Simulation summary

r2SCAN with semicore states predicts that a Ga atom (bonded to 4 O at 1.82 to 1.92 Å) in low-density amorphous structure of InGaZnO₄ at 5.24 grams per cubic centimetre (melt-quench model no. 4, without defects) (remark: such values missed their lab check; a learned potential made the glass) has a ⁷¹Ga quadrupolar coupling constant C_Q of 23.2 MHz.
transition-state theory on r2SCAN+rVV10 predicts that one Kr atom in non-crystalline sp² BN (one cell's bottleneck, 8 B/8 N ring, center 2.02 Å from nearest undisplaced glass atom, min. contact Kr–B 2.48 Å) (remark: not checked against measurements; the glass is a bond-switching model; uncertain by an order of magnitude or more; a real film may be far more permeable) has a common logarithm of that cell's permeation coefficient in mol/(m s Pa) for a dilute gas at 25 °C of -60.6, a common logarithm of that cell's permeation coefficient in mol/(m s Pa) for a dilute gas at 200 °C of -43.6 and a common logarithm of that cell's permeation coefficient in mol/(m s Pa) for a dilute gas at 400 °C of -34.9.
HSE06 on r2SCAN geometries predicts that an O atom (bonded to 3 In; 3.30 Å from the defect) at interstitial H (charge -1; as a hydroxyl; nearest metals In at 2.3 Å, In at 2.6 Å, In at 2.7 Å, In at 2.8 Å and In at 3.0 Å) in amorphous form of In₂O₃ (remark: such values missed their lab check; a learned potential made the glass; it may ionize in a larger cell; metals trap two of the electrons, and in HSE06 such forms are almost never as stable as charge +1; includes a lasting rearrangement of the glass) has a ¹⁷O quadrupole coupling C_Q (eQV_zz/h) of 5.52 MHz.
DFT-r2SCAN predicts that iridium (Ir) [#225] (stretched along [100] with all other stress components relaxed to a constant 4 GPa hydrostatic pressure, stress and strain in excess of their hydrostatic values) (remark: past the first instability in r2SCAN) has a volume change at 27.5% tensile strain of 13.7 %, a volume change at 30% tensile strain of 15.1 % and a volume change at 32.5% tensile strain of 16.4 %.
B2GP-PLYP-D3(BJ)//ωB97X-D3(BJ) predicts that the gas-phase ion-pair formation e⁻ + Hf(NEt2)4 → Hf(NEt2)3⁺ (rearranged) + NEt2⁻ + e⁻ (remark: not checked against measurements) has a thermochemical reaction threshold ΔE(0 K) of 8.07 eV.
rev-vdW-DF2//r2SCAN+rVV10 predicts that AlMe2Cl adsorbed on fluorinated anatase TiO2(001), with 4.7 terminal F per nm² (not dissociated, surface concentration 0.78E14 cm-2) (remark: not checked against measurements; the real surface's reconstruction is left out) has a ΔE_ads relative to ½ [Al(CH3)2Cl]2(g) of -0.72 eV.
ωB97M-V//ωB97X-D3(BJ) gives the gas-phase dissociative electron attachment e⁻ + Hf(NH2)3 → Hf(NH2)2⁻ + NH2 (remark: not checked against measurements) a thermochemical reaction threshold ΔE(0 K) of 4.21 eV.
a collision-limit estimate on ωB97M-V//PBE0-D3(BJ) gives the gas-phase reaction Hf(OMe)3(OSiMe3) → Hf(OMe)3 + OSiMe3 (remark: not checked against measurements) an upper bound on log10(k∞/s⁻¹) at 200 °C of -41.4, an upper bound on log10(k∞/s⁻¹) at 300 °C of -30.4 and an upper bound on log10(k∞/s⁻¹) at 400 °C of -22.6.
ωB97M-V//ωB97X-D3(BJ) predicts that the gas-phase dissociation Cu(acac)(N2)⁻ → Cu(acac)⁻ + N2 (acac: acetylacetonato) (remark: not checked against measurements; the ion is at best metastable) has a ΔE_diss(0 K) of 0.14 eV.
ωB97M-V//ωB97X-D3(BJ) predicts that the gas-phase dissociation TaCl(NMe2)⁺ → Ta(NMe2) + Cl⁺ (remark: not checked against measurements; a ground state's spin is unsure) has a ΔE_diss(0 K) of 11.32 eV.
DFT-r2SCAN gives Ge at the Σ5 (210)[001] symmetric tilt grain boundary in bcc Mo (one solute atom per 0.89 nm²) (remark: this method missed its lab check) a minimum segregation energy over all sites, relative to a substitutional site in bulk Mo (negative if bound) of -1.11 eV.
ωB97M-V//ωB97X-D3(BJ) predicts that the gas-phase dissociative ionization e⁻ + CH2=C=O → CO⁺ + CH2 + 2 e⁻ (parent molecule: ketene) (remark: unsure, as CCSD(T) disagrees) has a thermochemical reaction threshold ΔE(0 K) of 17.62 eV.
RPBE//r2SCAN+rVV10 predicts that the reaction O-HfCl3* + H2O → O-HfCl2(OH)* + HCl (co-reactant's ligand exchange; following O-H* + HfCl4 → O-HfCl3* + HCl; the grafted Hf is bonded to two O and one OH of the surface) on m-HfO₂(-111) surface with mixed hydroxylation, 2.3 bridging and 2.3 terminal OH per nm² (A = 1.31 nm² per surface cell) (remark: not checked against measurements) has an E_ads before reaction (negative = bound) of -0.74 eV and a net reaction energy including product desorption, from separated reactants to separated products of -0.15 eV.
HSE06 on r2SCAN geometries predicts that SnO₂ (tetragonal, P42/mnm) with 6.25% Ge occupancy of the Sn site (1.7×10²¹ cm⁻³) (periodically repeated neutral dopants, lattice constants fixed at the undoped r2SCAN values, no SOC) (remark: not checked against measurements) has a free carriers per dopant in the host bands of 0.00, a computed E_g (undoped host) of 2.827 eV and a computed energy gap between the highest occupied and lowest unoccupied bands of the doped cell on the k-point mesh of 2.631 eV.
r2SCAN+rVV10 gives the reaction Si-N + HBr → Si-Br + H-N of one molecule with one Si-N bond in hydrogenated amorphous silicon nitride (SiN:H) with 20% H (modelled as Si44N62H26) (at one 1.79 Å bond picked for a low product and as typical, with the attacked Si bonded to 1 H and 3 N, and the leaving N to 1 H and 2 Si at angles of 109° and 136° to the bond, before the molecule comes) (remark: the glass is a bond-switching model) a net Bader charge of the silicon atom under attack of 3.00 e and a Bader charge on the leaving N atom of -1.95 e.
HISS + one-dimensional multiphonon theory with HSE06 coupling predicts that B on Si's site next to Zn on Si's site in diamond cubic Si [Fd-3m] (net spin 1 μB at charge 0 and 0 μB at charge -1) (remark: the spin is unsure; from an extrapolated curve; other routes probably dominate; such values missed their lab check badly, and real capture can be far faster) has a direct nonradiative multiphonon hole capture cross section at T = 300 K, initial charge state -1 of 6.9e-14 cm².